DFT results

rhombohedral W2Cr3Fe (R-3m) / DFT-r2SCAN / CIELAB lightness 82 / CIE a* 0.00 / colour coordinate b* 2 / colour coordinate C* (CIELAB) 2
hexagonal ScGaAl (P-6m2) / DFT-r2SCAN / CIELAB lightness 76 / CIE a* 6 / colour coordinate b* -2 / colour coordinate C* (CIELAB) 7
orthorhombic Hf2Zn3 (Cmcm) / DFT-r2SCAN / CIELAB lightness 72 / CIE a* 3 / colour coordinate b* 2 / colour coordinate C* (CIELAB) 4
LaNiRhGaSn (P4/nmm) / DFT-r2SCAN / CIELAB lightness 78 / CIE a* 2 / colour coordinate b* 8 / colour coordinate C* (CIELAB) 8
orthorhombic ScNi4Ga (Cmmm) / DFT-r2SCAN / CIELAB lightness 82 / CIE a* 1 / colour coordinate b* 6 / colour coordinate C* (CIELAB) 6
ScHf2Zr5 (I4/mmm) / DFT-r2SCAN / CIELAB lightness 79 / CIE a* 2 / colour coordinate b* 6 / colour coordinate C* (CIELAB) 6
Sc5Rh4Ga (P4/mmm) / DFT-r2SCAN / CIELAB lightness 73 / CIE a* 6 / colour coordinate b* 9 / colour coordinate C* (CIELAB) 11
tetragonal Mg2CuIn8 (P4/mmm) / DFT-r2SCAN / CIELAB lightness 95 / CIE a* 0.00 / colour coordinate b* 0.00 / colour coordinate C* (CIELAB) 0.00
orthorhombic Sr2Ni3Ge5 (Ibam) / DFT-r2SCAN / CIELAB lightness 74 / CIE a* 3 / colour coordinate b* 7 / colour coordinate C* (CIELAB) 8
orthorhombic La2PtSi3 (Fmmm) / DFT-r2SCAN / CIELAB lightness 73 / CIE a* 1 / colour coordinate b* 2 / colour coordinate C* (CIELAB) 2
tetragonal Cu2Au6Al (P4_2/mnm) / DFT-r2SCAN / CIELAB lightness 84 / CIE a* 8 / colour coordinate b* 13 / colour coordinate C* (CIELAB) 15
Zr2TiC2 (C2/m) / DFT-r2SCAN / CIELAB lightness 69 / CIE a* 0.00 / colour coordinate b* -2 / colour coordinate C* (CIELAB) 2
tetragonal Y3RhPd2 (P4/mmm) / DFT-r2SCAN / CIELAB lightness 74 / CIE a* 3 / colour coordinate b* 13 / colour coordinate C* (CIELAB) 13
trigonal BaCaNi3 (P3m1) / r2SCAN+rVV10 / CIELAB lightness 76 / CIE a* 2 / colour coordinate b* 1 / colour coordinate C* (CIELAB) 2
monoclinic Au3In2Sb2 (C2/m) / DFT-r2SCAN / CIELAB lightness 85 / CIE a* -1 / colour coordinate b* -1 / colour coordinate C* (CIELAB) 1
CaLaAgSn (F-43m) / DFT-r2SCAN / CIELAB lightness 78 / CIE a* -3 / colour coordinate b* -8 / colour coordinate C* (CIELAB) 9
tetragonal Y5P4O (I4) / DFT-r2SCAN / CIELAB lightness 63 / CIE a* -1 / colour coordinate b* 1 / colour coordinate C* (CIELAB) 2
cubic LaYAgGa (F-43m) / DFT-r2SCAN / CIELAB lightness 77 / CIE a* 1 / colour coordinate b* -3 / colour coordinate C* (CIELAB) 3
monoclinic Ag2CdSnS4 (Pm) / r2SCAN+rVV10 / CIELAB lightness 54 / CIE a* 2 / colour coordinate b* -2 / colour coordinate C* (CIELAB) 3
orthorhombic LaPdPt (Imma) / DFT-r2SCAN / CIELAB lightness 77 / CIE a* 4 / colour coordinate b* 0.00 / colour coordinate C* (CIELAB) 4
tetragonal LaPdGa6 (P4/mmm) / DFT-r2SCAN / CIELAB lightness 79 / CIE a* 1 / colour coordinate b* -1 / colour coordinate C* (CIELAB) 2
Pd5CuIn2 (Pbam) / DFT-r2SCAN / CIELAB lightness 84 / CIE a* 0.00 / colour coordinate b* 7 / colour coordinate C* (CIELAB) 7
La5AuSe4 (Immm) / r2SCAN+rVV10 / CIELAB lightness 56 / CIE a* 14 / colour coordinate b* 10 / colour coordinate C* (CIELAB) 17
trigonal CaAgAu2Ga2 (P-3m1) / DFT-r2SCAN / CIELAB lightness 84 / CIE a* -4 / colour coordinate b* 6 / colour coordinate C* (CIELAB) 8
orthorhombic PdAg2Au4 (Cmmm) / DFT-r2SCAN / CIELAB lightness 84 / CIE a* 0.00 / colour coordinate b* 10 / colour coordinate C* (CIELAB) 10
tetragonal BaCa2LaRu (P4/mmm) / DFT-r2SCAN / CIELAB lightness 78 / CIE a* 0.00 / colour coordinate b* 2 / colour coordinate C* (CIELAB) 2
orthorhombic Sc4SnCBi (Cmcm) / DFT-r2SCAN / CIELAB lightness 72 / CIE a* 2 / colour coordinate b* 3 / colour coordinate C* (CIELAB) 3
orthorhombic Pd5PtZn6 (Immm) / DFT-r2SCAN / CIELAB lightness 79 / CIE a* 5 / colour coordinate b* 6 / colour coordinate C* (CIELAB) 8
orthorhombic YScNi2Zn (Imm2) / DFT-r2SCAN / CIELAB lightness 77 / CIE a* -2 / colour coordinate b* 1 / colour coordinate C* (CIELAB) 2
monoclinic Ru2Al9 (P2_1/c) / DFT-r2SCAN / CIELAB lightness 77 / CIE a* 0.00 / colour coordinate b* -1 / colour coordinate C* (CIELAB) 1
La2YMg5 (I4/mmm) / DFT-r2SCAN / CIELAB lightness 83 / CIE a* -4 / colour coordinate b* 3 / colour coordinate C* (CIELAB) 5
rhombohedral Sr3Pd7B2 (R-3m) / DFT-r2SCAN / CIELAB lightness 76 / CIE a* 0.00 / colour coordinate b* 2 / colour coordinate C* (CIELAB) 2